Task: estimate the r2SCAN with HSE06 band edges result for the point defect Cl_O in La₄SiO₈ in #62 (8d (0.0, 0.51, 0.26), at the defect's most favourable chemical potentials).
Answer: formation energy with Fermi level in mid gap 1.03 eV

Q: What does r2SCAN+rVV10 with HSE06 band edges give for the point defect V_Sb in ordered Ga₀.₈₇₅Al₀.₁₂₅Sb in #216 (16e site at (0.37, 0.37, 0.37), most favorable growth conditions for the defect) (remark: further charges may be stable)?
A: The formation energy with Fermi level in mid gap is 2.80 eV.

Task: estimate the r2SCAN+U result for fluorite-type cobalt difluoride(331) surface (F termination above Co).
Answer: empty surface states below conduction bottom 0.38 eV and tensile surface stress averaged over directions 2.3 N/m

Task: estimate the r2SCAN+rVV10 result for ordered Ta₀.₇₅Nb₀.₂₅S₂ in #166.
Answer: formation energy -1.18 eV per atom

Q: What does DFT-r2SCAN give for the (11-1) surface of Cu2Ga2TeSe3 in C2 (ending in CuGaTeSe over Cu, from the bulk band edges)?
A: The ionization potential is 4.90 eV.

Task: estimate the r2SCAN with HSE06 band edges result for the point defect Mg_Y in y-YDS (under the most favorable growth conditions for the defect) (remark: further charges may be stable).
Answer: formation energy with Fermi level in mid gap 0.47 eV

Task: estimate the r2SCAN with HSE06 band edges result for the point defect Zr_Y in yttrium(III) borohydride in #226 (remark: further charges may be stable).
Answer: zero phonon line (hole capture at charge 0) 4.16 eV, relaxation energy (hole capture at charge 0) 0.64 eV, mean phonon energy (hole capture at charge 0) 131 meV, lower bound on the Huang Rhys factor (hole capture at charge 0) 4.9, classical barrier to nonradiative capture (hole capture at charge 0) 4.83 eV and emission peak if radiative (hole capture at charge 0) 3.52 eV

Task: estimate the DFT-r2SCAN result for the point defect V_Gd⁰ in GdTa₇O₁₉ in #188 (Gd-rich).
Answer: unrelaxed formation energy 15.79 eV and change of net moment -8 μB

Q: What does r2SCAN with HSE06 band edges give for interstitial H in CuAuGa2O4 in P-6m2?
A: The zero phonon line (hole capture at charge 0) is 0.77 eV, the relaxation energy (hole capture at charge 0) is 0.34 eV, the emission peak if radiative (hole capture at charge 0) is 0.42 eV and the emission width at 300 K (hole capture at charge 0) is 0.34 eV.

Task: estimate the DFT-r2SCAN result for Hf₂Au(101) surface in #139 (half a layer of Au termination above Hf).
Answer: tensile surface stress averaged over directions 2.1 N/m

Q: What does r2SCAN with HSE06 band edges give for the point defect Br_Se in OsSbSe in #14 (under the most favorable growth conditions for the defect) (remark: further charges may be stable)?
A: The formation energy with Fermi level at valence band top (charge +1) is 1.20 eV, the formation energy with Fermi level at valence band top (charge 0) is 2.31 eV and the formation energy with Fermi level at valence band top (charge -1) is 3.57 eV.

Q: What does r2SCAN+U give for CoAs₂O₆(0001) surface in #162 (half a layer of Co termination above 3 O, from the bulk band edges)?
A: The ionization potential is 6.70 eV.

Task: estimate the DD-RSH-CAM result for the point defect V_N in cadmium germanium nitride in #122 (remark: further charges may be stable).
Answer: transition level above valence band (+3/+1) 0.90 eV, transition level below conduction band (+3/+1) 1.34 eV, transition level above valence band (+1/0) 2.23 eV and transition level below conduction band (+1/0) 0.02 eV

Task: estimate the DFT-r2SCAN result for hexagonal tungsten silicide(10-10) surface (half a layer of Si termination above W, from the bulk band edges).
Answer: electron affinity 4.11 eV

Q: What does DFT-HSE06 give for Sc₆WO₁₂(10-11) surface in #148 (2 O termination above Sc, from the bulk band edges)?
A: The electron affinity is 3.25 eV.

Task: estimate the DFT-r2SCAN result for Ru₄Si₃(100) surface in #62 (Ru (out of Ru₂Si₂) termination above RuSi (out of Ru₃Si), 2 Ru (out of Ru₃Si), Si, RuSi₂ (out of Ru₂Si₂) and Si).
Answer: outer atoms move out from slab middle (Ru) -0.45 Å